Calculated properties

vapor-phase ligand metathesis of RhHCl$_{2}$ with SiH$_{4}$ giving RhH$_{2}$Cl and SiH$_{3}$Cl by transition-state theory with Eckart tunneling on ωB97M-V//ωB97X-D3(BJ) (remark: not checked against measurements; the pair may lose H2 instead; needs a change of spin, so may be far slower; a path in another spin may be far faster) => log10 of the reaction probability per collision (100 °C, triplet path, high-pressure limit) -14.1, log10 of the reaction probability per collision (200 °C, triplet path, high-pressure limit) -12.1, log10 of the reaction probability per collision (300 °C, triplet path, high-pressure limit) -10.7, log10 of the reaction probability per collision (400 °C, triplet path, high-pressure limit) -9.7
thermal ALD of MoSi2 on Si-terminated tetragonal MoSi2(112) from MoH2Cp2, then SiCl4, then H2, doses: 10 Pa for 2 s then 100 Pa for 10 s then 100 Pa for 10 s, with 5 s purges by a mean-field microkinetic model on optB88-vdW//rev-vdW-DF2 (worse than guessing on published processes) (remark: this model missed its lab check; growth from the precursor alone may be false; the model has no sink for the precursor's carbon, so any that stays limits growth; saturation is unsure, as dense layers rebuild the surface; no growth of MoSi2; that may be false, as this functional puts deposition too far uphill) => net Mo growth per cycle (200 °C) 0.00 atoms/nm², net Si growth per cycle (200 °C) 0.00 atoms/nm²
wurtzite aluminium nitride (P6$_{3}$mc), rhenium on the aluminum site, charge +2, spin 1, about C3v symmetry, nucleus: N with 4 Al at 1.87 to 1.90 Å, 3.72 Å from the atom with the most spin, mean of 6 alike by r2SCAN on HSE06 geometries (remark: in a test radical the isotropic part was over 25% off the all-electron value) => isotropic ¹⁴N hyperfine coupling a 0.50 MHz, axial ¹⁴N hyperfine coupling b (A∥ = a + 2b) 0.12 MHz
V_N + O near the Al$_{2}$O$_{3}$/Al$_{0.25}$Ga$_{0.75}$N(0001) interface, interface 1 (Al$_{2}$O$_{3}$ on Ga-polar Al$_{0.25}$Ga$_{0.75}$N(0001)), 1.5 Å into the Al$_{0.25}$Ga$_{0.75}$N by r²SCAN (remark: one site in one model; the defect moves or rebonds away from this site; not checked against measurements) => passivation reaction energy (negative if exothermic) exchanging atoms with O2 molecules (Fermi level at mid-gap of Al0.25Ga0.75N) -4.76 eV, passivation reaction energy (negative if exothermic) from H2O, releasing H2 (Fermi level at mid-gap of Al0.25Ga0.75N) -2.28 eV